Computed values

formula, system, theory, remark, mean initial-state O 1s binding-energy shift (relative to the same atoms without the defect) [eV]
a-InGaZnO₄ at a low density of 4.75 g/cm³, "14 O atoms (those within 4 Å of the defect) at an O vacancy holding one H (charge +1; as H on metal; the missing O was bonded to 2 In, 1 Ga and 1 Zn; nearest metals Zn at 2.1 Å, Ga at 2.2 Å, In at 2.6 Å, In at 2.7 Å and Ga at 3.3 Å)", r²SCAN, "not checked against measurements; a learned potential made the glass; without the cell's charged background, about 0.2 eV higher per unit of positive charge", 0.24